Simulation summary

crystal  space group  case  theory  remark  result
ZrSi2O6  C222  -  DFT (PBEsol)  doubtful  hole effective mass (harmonic mean over directions) 1.964 m₀
ScGa2Al3N6  Cm  -  DFT (PBEsol)  -  crystallographic density Dx 4.274 g/cc; avg. NN distance rNN 1.915 Å; length of lattice vector a 5.565 Å; cell parameter along the b axis 9.623 Å; unit cell dimension c 5.069 Å; conventional unit cell angle β 90.07 deg
TaWS2Se2  P3m1  biaxially strained by +1.2% in the (0001) plane  PBE+D3(BJ)  -  D(E) averaged from about 0.2 eV below to about 0.2 eV above EF 0.431 states/eV per atom; ΔE vs. the undeformed cell 4.148 meV/atom; half-trace of the in-plane stress tensor (compression negative) 2.885 GPa
SnHf3O8  P3m1  biaxially strained by -2% in the (10-10) plane  DFT (PBEsol)  -  half-trace of the in-plane stress tensor (compression negative) -1.326 GPa